## ZrAu4 [No. 87]
PBE results
bulk modulus: 144 GPa

## LuAsS [No. 62]
r²SCAN results
bulk modulus: 92 GPa

## WCoB [Pnma]
PBE results
bulk modulus: 334 GPa

## GdIr [No. 63]
r²SCAN results
bulk modulus: 107 GPa

## HfGa3 [No. 221]
PBE results
bulk modulus: 96 GPa

## Hf2Ti2Ag3 [I4/mmm], no spin
r²SCAN results
bulk modulus: 123 GPa

## FeAl4(PO4)5 [No. 2]
r2SCAN+rVV10 results
bulk modulus: 19 GPa

## Nd3Mg13 [No. 160]
PBE results
bulk modulus: 36 GPa

## Ti5W3B4N4 [No. 25]
r²SCAN results
bulk modulus: 302 GPa

## CdSbS2Cl [No. 62]
r²SCAN results
bulk modulus: 36 GPa

## PtF2 (platinum difluoride) [No. 71]
r2SCAN+rVV10 results
bulk modulus: 76 GPa

## Sr2Ni3CuP4 [No. 115], non-spin-polarized
r²SCAN results
bulk modulus: 76 GPa

## GdPd2Hg [No. 225]
r²SCAN results
bulk modulus: 110 GPa

## CsTaO3 (cesium tantalate) [No. 12]
r²SCAN results
bulk modulus: 69 GPa

## C15 LuNi2
r²SCAN results
bulk modulus: 144 GPa

## CsCuCdS2 [Cmme]
r2SCAN+rVV10 results
bulk modulus: 27 GPa

## half-Heusler TiPtSn
r²SCAN results
bulk modulus: 151 GPa

## YRhSn [No. 189]
r2SCAN+rVV10 results
bulk modulus: 120 GPa

## Ni2NbAl [No. 225]
r²SCAN results
bulk modulus: 199 GPa

## ErCoSn [Pnma]
PBE results
bulk modulus: 99 GPa

## AgAu3Sn [No. 11], non-spin-polarized
r²SCAN results
bulk modulus: 107 GPa

## TlTaN2Br6 [No. 8]
r2SCAN+rVV10 results
bulk modulus: 15 GPa

## CoPdP6 [No. 12]
r²SCAN results
bulk modulus: 137 GPa

## Y2PdSi3 [P6/mmm]
r²SCAN results
bulk modulus: 110 GPa